formula  case  functional  remark  result
clean C54-TiSi2(001)  surface Ti atom (bonded to 7 Si, and to F of the adsorbate; 0.1 Å above the adsorbate-free surface's top heavy atom) beside intact adsorbed MoF6, adsorbed at a surface density of 0.64 × 10¹⁴ per cm²  r2SCAN+rVV10  the thin slab distorts; the surface is metastable, as it has a lower form; partly dissociated, with a bond stretched by over 18%; at best metastable, as a reacted form is lower; a bond of the surface opens  shortest Ti–Si bond length 2.53 Å; longest Ti–Si bond 2.84 Å; Ti–F bond length to the adsorbate 1.93 Å
polar Pca2₁ phase of HfO2 with 18.8 cat.% Ga and compensating vacancies on 4.69% of O sites  zero external stress, random alloy modelled by one Hf26Ga6O61 SQS  DFT (r2SCAN)  not checked against measurements  mean electronic dielectric constant 4.53
a 2-atom Ir cluster on bare hexagonal La2O3(0001)  lowest form found, including any reaction with the surface  DFT-PBEsol  the same calculation in r2SCAN+rVV10 missed its lab check; may include a change of the surface itself; it reacts with the surface, and a lower structure may well be missing  binding energy per atom relative to isolated adatoms (positive = bound) 1.15 eV; energy per atom above the bulk-metal reference 3.38 eV; cohesive energy per atom of the adsorbed cluster, including its bonding to the surface, vs. free atoms (positive = bound) 5.00 eV
amorphous oxide with a metal composition of In:Ga:Zn = 1:3:6  Zn atom (bonded to 3 O and 1 H; to 4 O without the defect; 1.69 Å from the defect) at interstitial H (charge -1; as H on metal; nearest metals Zn at 1.6 Å, Zn at 1.7 Å, Zn at 2.7 Å, Zn at 3.0 Å and Zn at 3.0 Å)  DFT (r2SCAN)  such values missed their lab check; a learned potential made the glass; usually not the lowest form at this charge; the sign means little, as η is near 1  ⁶⁷Zn C_Q 22.5 MHz; electric-field-gradient (EFG) asymmetry η 0.93
isolated H⁰–Sn⁰ atom pair  lowest electronic state found, unrestricted calculation  scalar-relativistic r2SCAN  -  net number of unpaired electrons at 0.25 Å 3; net number of unpaired electrons at 0.3 Å 3; net number of unpaired electrons at 0.35 Å 3; net number of unpaired electrons at 0.4 Å 3; net number of unpaired electrons at 0.45 Å 3; net number of unpaired electrons at 0.5 Å 3
amorphous SiO2 with an areal OH density of 4.1 groups/nm²  reaction O-H* + O-SiH3* → (O)2SiH2* + H2 (later ligand exchange; following O-H* + SiH3(NiPr2) → O-SiH3* + HNiPr2; the grafted Si is bonded to one O of the surface), slab model with a 1.45 nm² lateral cell  ωB97M-V//r2SCAN+rVV10  not checked against measurements; one patch of a glass that a learned potential made  ΔE_rxn (separated products) -0.71 eV; energy change of reaction up to the adsorbed products -0.78 eV; desorption energy of the gaseous product 0.07 eV
added Al atom in a-Cu50Ta50  optimized from starting points in the largest free-volume pockets, avg. over sites  PBEsol on r2SCAN geometries  the same calculation in r2SCAN missed its lab check; a learned potential made the glass; single hops understate the barrier to diffusion  migration barrier of the lowest-energy single hop, relative to its starting site 1.09 eV
isolated B⁰–Pb⁰ atom pair  lowest electronic state found, head-on collision, vs. center-of-mass energy  scalar-relativistic r2SCAN  not checked against measurements; lacks spin-orbit coupling, which matters here  distance of closest approach at 1 eV 1.661 Å; distance of closest approach at 3 eV 1.563 Å; distance of closest approach at 10 eV 1.375 Å; distance of closest approach at 30 eV 1.144 Å; distance of closest approach at 100 eV 0.874 Å
the reaction Ta(HF)(NH)F4* → Ta(NH)F4* + HF* on N-terminated ε-TaN(10-11)  -  harmonic transition-state theory on r2SCAN+rVV10//rev-vdW-DF2  the same calculation in rev-vdW-DF2 missed its lab check on barriers; a bond is so stretched that an adsorbate may be little more than its pieces; freeing the products takes more than this barrier; no saddle was found on the path; a reactant or product has no intact minimum  log10 of the forward rate coefficient in s⁻¹ at 200 °C 12.2; log10 of the forward rate coefficient in s⁻¹ at 300 °C 12.5; log10 of the forward rate coefficient in s⁻¹ at 400 °C 12.7
Hf0.5Zr0.5O2, tetragonal, S.G. P42/nmc, cation sites 3.12% Gd and 3.12% Ta  zero external stress, random alloy modelled by one Hf15Zr15GdTaO64 SQS  r2SCAN+rVV10  -  effective number of nearest neighbors of Gd 7.7; d_mean(Gd), bond length 2.323 Å; effective number of nearest neighbors of Hf 6.5; d_mean(Hf), bond length 2.138 Å; effective number of nearest neighbors of Zr 6.6; d_mean(Zr), bond length 2.152 Å
the gas-phase dissociation GaH3(AsH3) → GaH2(AsH3) + H  -  ωB97M-V//ωB97X-D3(BJ)  not checked against measurements  bond dissociation energy (BDE) at 0 K 3.45 eV
pristine TiN (100) facet  surface Ti atom (bonded to 5 N, and to O of the adsorbate; 0.1 Å below the adsorbate-free surface's top heavy atom; one of 2 alike) beside reacted hexafluoroacetylacetone (enol) (split into C5H2F5O2 (on Ti) and F (on Ti)), adsorbed at a surface density of 0.86 × 10¹⁴ per cm²  RPBE ΔSCF on r2SCAN+rVV10 geometries  its lab check passed, but had no case like this; its calibration, in a metal, may not carry over; other products may be lower  Ti 2p3/2 XPS peak position on a Fermi-referenced binding-energy scale calibrated with one measured line 454.90 eV